First-principles data

Cu_Nb in a-Ni60Nb40, mean over sites; RPBE on r²SCAN geometries (remark: not checked against measurements; a learned potential made the glass; only 2 sites gave a value); E_sub (vs. bulk Cu and bulk Nb): 0.61 eV
C54-TiSi2(111) slab with one Ag atom substituted at the Ti site 4.7 Å below its Si-terminated surface, axes a < b < c; rev-vdW-DF2 (remark: this method missed its lab check on pure metals; the clean surface is partly reconstructed); substitutional energy of Ag at the Ti site (μ_Ag and μ_Ti from the pure solids): 3.43 eV
Si-terminated Mo3Si(110) with one Mo atom 1.5 Å below the surface replaced by Zn, Zn relaxes off the site; RPBE on rescaled rev-vdW-DF2 geometries (remark: the same calculation in rev-vdW-DF2 missed its lab check on pure metals); substitutional energy of Zn at the Mo site (μ_Zn and μ_Mo from the pure solids): 1.00 eV; segregation energy E_seg with respect to the same type of site at a depth of 4.1 Å (negative if this site is favoured): -0.67 eV
Zn in place of one Al atom 2.4 Å below the Al(111) surface; r²SCAN+rVV10 on rescaled rev-vdW-DF2 geometries (remark: the same calculation in rev-vdW-DF2 missed its lab check on pure metals); substitutional energy of Zn at the Al site (μ_Zn and μ_Al from the pure solids): 0.16 eV; segregation energy E_seg with respect to the same type of site at a depth of 4.7 Å (negative if this site is favoured): -0.02 eV